interstitial O at the coincidence interface of B20 CoSi(001) with N-terminated TiN(111), one solute atom per 1.15 nm², matched at 6:15 surface cells, rotated by 0°, TiN strained by 1.5% and -2.4% by PBEsol (remark: the same calculation in r2SCAN missed its lab check; an idealized interface, with no sites tried inside the TiN; the interface was relaxed in a higher electronic state) => solute-induced change in the work of separation per solute atom in the Rice-Wang model, solute on the TiN side after fracture (negative = embrittling) 1.57 eV
hydroxylated anatase TiO2(001), with 4.7 terminal OH per nm², etch step *Ti + *OH + HBr(g) → *Ti-Br + H2O(g) (HBr turning OH into H2O), periodic surface cell, 1.28 nm² in area by r2SCAN+rVV10 (remark: not checked against measurements; a barrierless path may exist; a better way to the gas may need less; a higher saddle may lie on the way; the saddle covers only a later part of the step) => overall activation barrier including product desorption (maximum energy increase from any state to a subsequent one) 1.79 eV
gaseous MgI2, name: magnesium diiodide by binary-encounter-Bethe (BEB) theory on Hartree-Fock orbitals with an ωB97M-V threshold (remark: not checked against measurements) => total electron-impact ionization cross section at 10 eV 0.124 Å², total electron-impact ionization cross section at 12 eV 1.79 Å², total electron-impact ionization cross section at 15 eV 4.86 Å², total electron-impact ionization cross section at 20 eV 8.50 Å², total electron-impact ionization cross section at 30 eV 12.1 Å², total electron-impact ionization cross section at 50 eV 13.7 Å²
adsorbed-state dissociation Hf(HN(CH3)2)(NH)* → Hf(NH)* + HN(CH3)2* on HfN(100) terminated by both Hf and N by r2SCAN+rVV10//rev-vdW-DF2 (remark: this method puts whole depositions too far uphill; the program warned about an electronic state) => reaction energy at infinite separation of the adsorbed species 0.12 eV
Cl⁺ fragment ion production via e⁻ + LaCl2(NCO) → LaCl(NCO) + Cl⁺ + 2e⁻ in the gas phase by B2GP-PLYP-D3(BJ)//ωB97X-D3(BJ) (remark: not checked against measurements) => 0 K thermochemical threshold energy 18.15 eV
amorphous hydrogenated silicon with 10 at.% hydrogen content (simulated as H12Si108), reaction Si-H + H2O → Si-OH + H2 of one molecule with one Si-H bond, at one 1.5 Å bond picked for a low transition state, with the attacked Si bonded to H at 1.50, Si at 2.32, Si at 2.37 and Si at 2.38 Å, and the leaving H to 1 Si by transition-state theory on r2SCAN+rVV10 (remark: not checked against measurements; a learned potential made the glass; other bonds change too; includes the molecule's move from another atom, where it may react more easily; no tunnelling or back reaction) => decadic logarithm of the kinetic prefactor in s⁻¹ with the zero-point vibrational term at 25 °C 14.0, log10(k/s⁻¹) at 400 °C, with the molecule already next to the bond -1.4, decadic logarithm of the kinetic prefactor in s⁻¹ with the zero-point vibrational term at 400 °C 13.4, log10(k/s⁻¹) at 900 °C, with the molecule already next to the bond 4.7, decadic logarithm of the kinetic prefactor in s⁻¹ with the zero-point vibrational term at 900 °C 13.2
LiNbO3 (lithium niobate) (space group R3c, No. 161), LiNbO3 prototype, fully relaxed shear in the (0001)[1-100] slip system by r²SCAN => lowest vibrational frequency of a small supercell strained 14% in shear (rigid translations removed, imaginary shown as negative) 3.27 THz
sinoite (disilicon dinitride oxide), Co interstitial by HSE06 => shortest Co–O bond length, q = +2 2.11 angstrom, shortest Co–O bond length, q = +1 2.13 angstrom, shortest Co–N bond length, q = -1 2.05 angstrom, shortest Co–N bond length, q = -2 1.97 angstrom, shortest Co–N bond length, q = -3 1.96 angstrom
amorphous InGaZnO4, O atom (bonded to 1 In, 1 Ga and 1 Zn; 2.23 Å from the defect) at an O vacancy holding one H (charge -1; as H on metal; the missing O was bonded to 1 In, 1 Ga and 1 Zn; nearest metals Ga at 1.4 Å, In at 1.7 Å, Zn at 2.2 Å, Zn at 3.3 Å and In at 3.5 Å) by r²SCAN (remark: such values missed their lab check; a learned potential made the glass; metals trap two of the electrons, and in HSE06 such forms are almost never as stable as charge +1) => ¹⁷O NMR quadrupolar coupling parameter C_Q 5.56 MHz, quadrupolar asymmetry parameter η_Q 0.72
monoclinic gallium oxide, vacancy on the O sublattice paired with a F atom occupying an O lattice site, charge +1, on the O site with 3 Ga at 1.84 to 1.94 Å, atom: Ga with 2 O at 1.87 to 1.89 Å, 1 F at 2.05 Å and 1 Ga at 2.49 Å, 1.5 Å from the defect by r2SCAN ΔSCF (remark: such values missed their lab check, which had only other elements) => Ga 2p XPS chemical shift vs. the equivalent site in the defect-free crystal 0.49 eV, Ga 2p core-level binding energy shift relative to the average over Ga sites in the perfect crystal 0.53 eV, initial-state contribution to the Ga 2p core-level shift relative to the same site in the perfect crystal 0.89 eV, screening contribution to the Ga 2p binding-energy shift with respect to the corresponding site in the pristine crystal -0.40 eV
wurtzite AlN with B on 25% of the cation sites, with the dopants filling whole columns along c, stress-free, Al36B12N48 cell, single domain by r²SCAN (remark: not checked against measurements) => elastic constant C11 455 GPa, elastic constant C12 152 GPa, elastic constant C13 127 GPa, elastic constant C33 380 GPa, elastic constant C44 147 GPa
B1-MgO/B1-BeO (110) superlattice, stress-free P1 phase, 2 cation planes alternating with 2, pseudocubic frame with a ≤ b by r2SCAN+rVV10 (remark: not checked against measurements; the rock-salt cell is probably only metastable) => average polar shift of Mg in the a direction 0.003 angstrom, mean polar off-centring of magnesium along the b axis 0.003 angstrom, average c-axis polar displacement of magnesium atoms 0.116 angstrom, P_ion (formal charges) 91.1 μC/cm²
aniline adsorbed on a free monolayer of WSe2, coverage 0.66 per nm², intact by RPBE-D3//r2SCAN+rVV10 (remark: not checked against measurements) => adsorption energy, negative when adsorption is favourable -0.70 eV
interstitial H in amorphous In-Ga-Zn oxide (In:Ga:Zn = 1:1:4), 156-atom sample no. 2 by r²SCAN (remark: a learned potential made the glass; not checked against measurements) => all-O-site mean energy relative to the global minimum found, q = +1 0.92 eV, SD of the energy over all O sites, q = +1 0.44 eV
polar dissociation of an isolated WF5(NCO) molecule to WF4(NCO)⁺ and F⁻ by electron impact by B2GP-PLYP-D3(BJ)//ωB97X-D3(BJ) (remark: not checked against measurements) => 0 K thermochemical threshold energy 9.81 eV
α-cristobalite SiO2 (101) with silanol number α_OH = 4.9 nm⁻² (single silanols), Al atom (in C2H7AlN; bonded to N and C, and to 2 O of the surface) of the adsorbed product of the step O-AlEt2* + NH3 → O-AlEt(NH2)* + C2H6 (earlier: AlEt3 monomer binds at O-H and loses Et as C2H6), adsorbate coverage of 0.61 per nm² by r2SCAN on r2SCAN+rVV10 geometries (remark: the product may have lower forms) => Bader effective charge of aluminum in the ground state 2.40 e, Bader atomic charge q(Al) in the core-hole final state, hole charge counted 2.69 e, gain in QTAIM electron population of the adsorbate due to the core hole (exaggerates the charge transfer) 0.25
amorphous In-Ga-Zn oxide (In:Ga:Zn = 3:1:1), O atom (neighbours In at 2.03 Å (which has 5 O), In at 2.04 Å (4 O), In at 2.15 Å (6 O); 2.81 Å from the defect) at an O vacancy holding one H (charge -1; as H on metal; the missing O was bonded to 3 In and 1 Ga; nearest metals Ga at 1.7 Å, In at 2.4 Å, In at 2.6 Å, In at 2.9 Å and In at 3.4 Å) by HSE06 ΔSCF on r2SCAN geometries (remark: not checked against measurements; a learned potential made the glass; it may ionize in a larger cell; metals trap two of the electrons, and in HSE06 such forms are almost never as stable as charge +1; includes a lasting rearrangement of the glass; without the cell's charged background, about 0.2 eV higher per unit of positive charge) => O 1s core-level binding energy shift relative to the O average in the defect-free film -1.15 eV
gallium-doped Al0.75Sc0.25N, hexagonal BN-like polymorph with planarity enforced, 33.3% cation-site doping, zero external stress, random alloy modelled by one Al20Ga16Sc12N48 SQS by r2SCAN+rVV10 => a-axis lattice parameter 3.404 angstrom, c lattice parameter 4.386 angstrom
H-transfer step from adsorbed CH3C(O)CC(CH2)O to the Mo(110) surface, CH3C(O)CC(CH2)O* → CH3C(O)CC(CH)O* + H* by harmonic transition-state theory on r2SCAN+rVV10//rev-vdW-DF2 (remark: the same calculation in rev-vdW-DF2 missed its lab check on barriers) => log10 of the rate constant of the forward reaction in s⁻¹ at 200 °C 5.3, log10 of the rate constant of the forward reaction in s⁻¹ at 300 °C 6.5, log10 of the rate constant of the forward reaction in s⁻¹ at 400 °C 7.5, log10 of the backward rate constant in site⁻¹ s⁻¹ at 300 °C and unit coverages 2.4
Ge dangling bond back-bonded to three Ge atoms near the nitrided GeO2/Ge(001) interface, 0.9 Å into the Ge from interface 1, total charge 0, reaction: Ge• + H2 → Ge-H + H by r²SCAN (remark: one path at one site in one model; the released atom ends up bonded, not free; an end point may not be fully relaxed; the path dips below its end; only H's modes are counted; not checked against measurements) => ΔZPE of the forward barrier for H -0.112 eV, zero-point energy correction to the forward activation energy, with deuterium -0.079 eV, ZPE correction to the reverse activation energy (H) -0.116 eV, zero-point contribution to the barrier of the back reaction with deuterium -0.082 eV, ZPE correction to the reaction energy (H) 0.004 eV, ZPE(final state) − ZPE(initial state), D isotope 0.003 eV
bare Si(100), with buckled dimers (p(2×2)) versus amorphous Si3N4 with 4.3 NH2 and 4.3 NH per nm², initial uptake of SiH3Cl with no inhibitor, precursor gas at 10 Pa by transition-state theory on HSE06-D3(BJ)//r2SCAN+rVV10 (no better than guessing on published processes) (remark: r2SCAN+rVV10 missed its lab check on sticking probabilities; first steps on ideal surfaces, not a film's selectivity; one patch of a glass that a learned potential made; the slab has a lower form; this approach missed its lab check on selectivity) => log₁₀ of the uptake rate on bare Si relative to that on Si3N4 (T = 400 °C) 1.5, log₁₀ of the uptake rate on bare Si relative to that on Si3N4 (T = 500 °C) 1.3, log₁₀ of the uptake rate on bare Si relative to that on Si3N4 (T = 600 °C) 0.7
Lu adatom on the mixed Al–Lu termination of L1_2-type Al3Lu(111), unreconstructed surface by RPBE (remark: the same calculation in r2SCAN missed its lab check on pure metals' adatoms; this ideal face wouldn't be stable in equilibrium) => migration energy barrier 0.51 eV, E_f + E_m, stoichiometric, 300 °C 1.71 eV
amorphous HfO2 with 6.7×10¹⁴ OH/cm², reaction O-H* + ZrCl4 → O-ZrCl3* + HCl, 1.19 nm² of surface per supercell by optB88-vdW//r2SCAN+rVV10 (remark: r2SCAN+rVV10 missed its lab check on barriers; one patch of a glass that a learned potential made) => E_TS relative to the separated reactants -1.48 eV
orthorhombic Pca2_1 ZrO2 with Gd and Si on 6.25% and 3.12% of the cation sites and compensating V_O on 1.56% of the O sites, zero stress, single Zr29Gd2SiO63 SQS, homogeneous polarization switching via Pbcm, O ions crossing the cation planes by PBEsol (remark: not checked against measurements) => ferroelectric switching barrier 120.8 meV per formula unit, E_reversed − E_initial (dopants fixed in place) 10.3 meV per formula unit, P_s = ΔP/2 along the c axis 71.1 μC/cm²